Within PBE, BaSrCa₂N₂Cl₂ in No. 160 (superlattice period 1 + 1) is found to have an electron effective mass of 0.83 mₑ.
Within PBE, ZrSi₂CGe₂ in No. 44 (remark: doubtful) is found to have a density of states within about 0.4 eV of the Fermi energy of 0.394 states/eV per atom.
Within r2SCAN, ErThAu₂ in No. 51 (superlattice period 1 + 1) is found to have a density of states within about 0.4 eV of the Fermi energy of 1.404 states/eV per atom, a DOS spin polarization near E_F of -49.13 % and a largest single-site spin moment (m_max) of 2.785 Bohr magnetons.
Within LDA, Sn₄SSe₃ in No. 6 is found to have an electron effective mass of 0.15 mₑ.
Within PBEsol, RbLaHfZrO₆ in No. 8 (superlattice period 1 + 1) (remark: doubtful: it includes the strain energy of another functional's geometry) is found to have an enthalpy of formation of -3.27 eV atom⁻¹.
Within PBE, HgZnSeTe in No. 25 is found to have an enthalpy of formation of -0.35 eV atom⁻¹.
MnFeCo₆ in No. 25 (superlattice period 1 + 1) was studied in PBE (remark: doubtful), where its enthalpy of formation equals 0.05 eV atom⁻¹.
Within vdW-DF-cx, In₂AlBN₄ in No. 156 (superlattice period 1 + 1) is found to have an atomic volume of 11.8 Å³/atom.
CdZn₃SeSTe₂ in No. 156 (superlattice period 1 + 1) was studied in LDA (remark: doubtful), where its elastic stiffness coefficient c44 equals 18.42 GPa, its Poisson's ratio ν_H in the Hill approximation equals 0.353, its longitudinal acoustic velocity (polycrystalline average) equals 3.863 km/s, its polycrystalline transverse sound velocity equals 1.843 km/s and its θ_D^el equals 211.3 K.
Within PET-OMAD-S (machine-learned potential), Al₂Ga₂P₃N in No. 38 (superlattice period 1 + 1) is found to have a B_0 of 92 GPa.
Within PET-MAD-S 1.6+D3(BJ) (machine-learned potential), a sheet of Bi₂Te₂S (bilayer, 180° twist, Te on top of S) is found to have a bilayer E_bind per unit area of 0.315 J m-2.
Mg3Sb2P4 in P-43m was studied in PBEsol, where its enthalpy of formation equals -0.08 eV atom⁻¹.